- Na2 Sc2 Se6 Ti1 (space group C2/m, monoclinic): r²SCAN shifted to the HSE06 gap long-wavelength refractive index 2.78, high-frequency relative permittivity 7.71, index of refraction n for 589 nm light 3.14, long-wavelength Δn 0.462, birefringence at 589 nm 0.304, direct absorption onset at α = 1 μm⁻¹ 1.71 eV
- Ba1 Ge1 S3 (space group P21/c, monoclinic): r²SCAN+rVV10 shifted to the HSE06 gap long-wavelength refractive index 2.29, high-frequency relative permittivity 5.23, index of refraction n for 589 nm light 2.40, long-wavelength Δn 0.110, birefringence at 589 nm 0.136, direct absorption onset at α = 1 μm⁻¹ 2.93 eV